Simulation summary

rhombohedral InTi$_2$(PO$_4$)$_3$ [R$\bar{3}$c] / r2SCAN+U shifted to the HSE06 gap / refractive index at long wavelengths: 1.97 / electronic permittivity: 3.86 / refractive index at 589 nm: 2.07 / birefringence at long wavelengths: 0.100 / birefringence at 589 nm: 0.162 / Abbe number: 9.5
RbAgSe [P63/mmc] / r2SCAN+rVV10 shifted to the HSE06 gap / refractive index at long wavelengths: 2.44 / electronic permittivity: 5.95 / refractive index at 589 nm: 2.51 / birefringence at long wavelengths: 0.581 / birefringence at 589 nm: 0.565 / onset of direct absorption at 1 per μm: 1.14 eV
tetragonal LiNdTiO$_4$ [P4/nmm] / r2SCAN shifted to the HSE06 gap / refractive index at long wavelengths: 2.05 / electronic permittivity: 4.20 / refractive index at 589 nm: 2.10 / birefringence at long wavelengths: 0.032 / birefringence at 589 nm: 0.026 / Abbe number: 31
orthorhombic CsCuBrF$_2$ [Cmcm] / r2SCAN shifted to the HSE06 gap / refractive index at long wavelengths: 1.86 / electronic permittivity: 3.45 / refractive index at 589 nm: 1.99 / birefringence at long wavelengths: 0.292 / birefringence at 589 nm: 0.450 / onset of direct absorption at 1 per μm: 2.66 eV
monoclinic Fr$_2$Te$_5$ [C2/m] / r2SCAN+rVV10 shifted to the HSE06 gap / refractive index at long wavelengths: 3.16 / electronic permittivity: 10.0 / refractive index at 589 nm: 3.99 / birefringence at long wavelengths: 0.305 / birefringence at 589 nm: 2.797 / onset of direct absorption at 1 per μm: 1.29 eV
tetragonal CuGa$_2$AsS$_2$ [I$\bar{4}$m2] / r2SCAN shifted to the HSE06 gap / refractive index at long wavelengths: 2.84 / electronic permittivity: 8.08 / refractive index at 589 nm: 3.05 / birefringence at long wavelengths: 0.065 / birefringence at 589 nm: 0.107 / onset of direct absorption at 1 per μm: 1.19 eV
CuSe3Br [Pmna] / r2SCAN shifted to the HSE06 gap / refractive index at long wavelengths: 2.58 / electronic permittivity: 6.68 / refractive index at 589 nm: 2.94 / birefringence at long wavelengths: 0.491 / birefringence at 589 nm: 0.692 / onset of direct absorption at 1 per μm: 2.39 eV
TlFeNpO6 [P-31c] / r2SCAN shifted to the HSE06 gap / refractive index at long wavelengths: 2.40 / electronic permittivity: 5.77 / refractive index at 589 nm: 2.57 / birefringence at long wavelengths: 0.211 / birefringence at 589 nm: 0.253 / onset of direct absorption at 1 per μm: 2.68 eV
trigonal Cs$_3$Pb$_2$MgF$_9$ [P$\bar{3}$m1] / r2SCAN shifted to the HSE06 gap / refractive index at long wavelengths: 1.65 / electronic permittivity: 2.74 / refractive index at 589 nm: 1.68 / birefringence at long wavelengths: 0.006 / birefringence at 589 nm: 0.007 / Abbe number: 40
trigonal Ca$_9$O$_2$F$_{14}$ [P$\bar{3}$] / r2SCAN shifted to the HSE06 gap / refractive index at long wavelengths: 1.50 / electronic permittivity: 2.25 / refractive index at 589 nm: 1.51 / birefringence at long wavelengths: 0.010 / birefringence at 589 nm: 0.011 / Abbe number: 74
Sr2RuO5 [Pnma] / r2SCAN shifted to the HSE06 gap / refractive index at long wavelengths: 2.66 / electronic permittivity: 7.05 / refractive index at 589 nm: 1.87 / birefringence at long wavelengths: 0.241 / birefringence at 589 nm: 1.123 / onset of direct absorption at 1 per μm: 1.54 eV
rhombohedral Na$_2$TlHoI$_6$ [R3] / r2SCAN+rVV10 shifted to the HSE06 gap / refractive index at long wavelengths: 2.03 / electronic permittivity: 4.10 / refractive index at 589 nm: 2.11 / birefringence at long wavelengths: 0.000 / birefringence at 589 nm: 0.002 / Abbe number: 16
tetragonal Mg$_2$InTaN$_4$ [I$\bar{4}$2m] / r2SCAN shifted to the HSE06 gap / refractive index at long wavelengths: 2.26 / electronic permittivity: 5.11 / refractive index at 589 nm: 2.34 / birefringence at long wavelengths: 0.068 / birefringence at 589 nm: 0.079 / Abbe number: 22
AuSbSe3 [C2/m] / r2SCAN+rVV10 shifted to the HSE06 gap / refractive index at long wavelengths: 4.65 / electronic permittivity: 21.6 / refractive index at 589 nm: 3.42 / birefringence at long wavelengths: 2.558 / birefringence at 589 nm: 2.221 / onset of direct absorption at 1 per μm: 0.77 eV
rhombohedral NaSr$_3$BiO$_6$ [R$\bar{3}$c] / r2SCAN shifted to the HSE06 gap / refractive index at long wavelengths: 1.90 / electronic permittivity: 3.60 / refractive index at 589 nm: 1.94 / birefringence at long wavelengths: 0.013 / birefringence at 589 nm: 0.017 / Abbe number: 25
monoclinic Na$_2$Co(H$_2$P$_2$O$_7$)$_2$·4H$_2$O [P2$_1$/m] / r2SCAN+U+rVV10 shifted to the HSE06 gap / refractive index at long wavelengths: 1.52 / electronic permittivity: 2.32 / refractive index at 589 nm: 1.53 / birefringence at long wavelengths: 0.043 / birefringence at 589 nm: 0.044 / Abbe number: 78
ZnB2O4 [C2/c] / r2SCAN shifted to the HSE06 gap / refractive index at long wavelengths: 1.75 / electronic permittivity: 3.05 / refractive index at 589 nm: 1.76 / birefringence at long wavelengths: 0.025 / birefringence at 589 nm: 0.027 / Abbe number: 85; vs measured: ZnB2O4 (phase not stated): refractive index = 1.643 (at 589 nm, least principal value)
rhombohedral Ba$_2$MnB$_6$O$_{12}$ [R$\bar{3}$] / r2SCAN+U shifted to the HSE06 gap / refractive index at long wavelengths: 1.69 / electronic permittivity: 2.85 / refractive index at 589 nm: 1.70 / birefringence at long wavelengths: 0.086 / birefringence at 589 nm: 0.089 / Abbe number: 64
orthorhombic Cs$_2$ZnPo$_2$ [Ibam] / r2SCAN+rVV10 shifted to the HSE06 gap / refractive index at long wavelengths: 2.35 / electronic permittivity: 5.54 / refractive index at 589 nm: 2.65 / birefringence at long wavelengths: 0.144 / birefringence at 589 nm: 0.182 / onset of direct absorption at 1 per μm: 2.27 eV
PbMgHgF6 [P-31c] / r2SCAN shifted to the HSE06 gap / refractive index at long wavelengths: 1.64 / electronic permittivity: 2.70 / refractive index at 589 nm: 1.67 / birefringence at long wavelengths: 0.026 / birefringence at 589 nm: 0.026 / Abbe number: 33
triclinic C$_{15}$H$_{13}$FN$_2$S [P$\bar{1}$] / r2SCAN+rVV10 shifted to the HSE06 gap / refractive index at long wavelengths: 1.86 / electronic permittivity: 3.47 / refractive index at 589 nm: 1.94 / birefringence at long wavelengths: 0.490 / birefringence at 589 nm: 0.589 / Abbe number: 15
tetragonal Ca$_{11}$(CN$_2$)$_2$N$_6$ [P4$_2$/mnm] / r2SCAN shifted to the HSE06 gap / refractive index at long wavelengths: 2.23 / electronic permittivity: 4.96 / refractive index at 589 nm: 2.45 / birefringence at long wavelengths: 0.168 / birefringence at 589 nm: 0.288 / onset of direct absorption at 1 per μm: 2.29 eV
sumanene (C$_{21}$H$_{12}$) / r2SCAN+rVV10 shifted to the HSE06 gap / refractive index at long wavelengths: 2.03 / electronic permittivity: 4.11 / refractive index at 589 nm: 2.14 / birefringence at long wavelengths: 0.462 / birefringence at 589 nm: 0.563 / Abbe number: 12
monoclinic Cd$_2$(SO$_4$)(OH)$_2$ [C2/c] / r2SCAN shifted to the HSE06 gap / refractive index at long wavelengths: 1.68 / electronic permittivity: 2.83 / refractive index at 589 nm: 1.70 / birefringence at long wavelengths: 0.020 / birefringence at 589 nm: 0.023 / Abbe number: 56
tetragonal Mg$_{30}$ZnCoO$_{32}$ [P4/mmm] / r2SCAN+U shifted to the HSE06 gap / refractive index at long wavelengths: 1.70 / electronic permittivity: 2.90 / refractive index at 589 nm: 1.72 / birefringence at long wavelengths: 0.004 / birefringence at 589 nm: 0.005 / Abbe number: 65
Li2Y2PaSe6 [C2/m] / r2SCAN+rVV10 shifted to the HSE06 gap / refractive index at long wavelengths: 2.40 / electronic permittivity: 5.78 / refractive index at 589 nm: 2.62 / birefringence at long wavelengths: 0.154 / birefringence at 589 nm: 0.282 / onset of direct absorption at 1 per μm: 1.88 eV
tetragonal BaCdBiF [P4/nmm] / r2SCAN+rVV10 shifted to the HSE06 gap / refractive index at long wavelengths: 3.14 / electronic permittivity: 9.87 / refractive index at 589 nm: 3.92 / birefringence at long wavelengths: 0.273 / birefringence at 589 nm: 0.684 / onset of direct absorption at 1 per μm: 1.52 eV
monoclinic GeSiS$_3$ [P2$_1$/c] / r2SCAN+rVV10 shifted to the HSE06 gap / refractive index at long wavelengths: 2.48 / electronic permittivity: 6.15 / refractive index at 589 nm: 2.63 / birefringence at long wavelengths: 0.151 / birefringence at 589 nm: 0.208 / Abbe number: 13
tetragonal KLaTe$_4$ [P4/nbm] / r2SCAN+rVV10 shifted to the HSE06 gap / refractive index at long wavelengths: 2.93 / electronic permittivity: 8.56 / refractive index at 589 nm: 4.07 / birefringence at long wavelengths: 0.787 / birefringence at 589 nm: 1.790 / onset of direct absorption at 1 per μm: 1.93 eV
monoclinic C$_7$H$_7$NO$_2$ [P2$_1$] / r2SCAN+rVV10 shifted to the HSE06 gap / refractive index at long wavelengths: 1.76 / electronic permittivity: 3.08 / refractive index at 589 nm: 1.79 / birefringence at long wavelengths: 0.382 / birefringence at 589 nm: 0.420 / Abbe number: 26
narsarsukite (Na$_2$TiSi$_4$O$_{11}$) / r2SCAN shifted to the HSE06 gap / refractive index at long wavelengths: 1.67 / electronic permittivity: 2.78 / refractive index at 589 nm: 1.70 / birefringence at long wavelengths: 0.140 / birefringence at 589 nm: 0.172 / Abbe number: 29; vs measured: refractive index = 1.612 (narsarsukite, at 589 nm, tetragonal)
BaAg2TiSe3S [P1] / r2SCAN+rVV10 shifted to the HSE06 gap / refractive index at long wavelengths: 2.73 / electronic permittivity: 7.46 / refractive index at 589 nm: 3.11 / birefringence at long wavelengths: 0.097 / birefringence at 589 nm: 0.407 / onset of direct absorption at 1 per μm: 1.36 eV